Simulation summary

At the DFT-PBEsol level, Ga₂CdSe₃Te (P1, triclinic) (remark: doubtful) shows a ⟨ε∞⟩ of 8.517 and a directionally averaged long-wavelength refractive index of 2.918.
According to HSEsol, AuCuCoSn (P3m1) (at 10 GPa) has a calculated E_gap of 0.0 eV.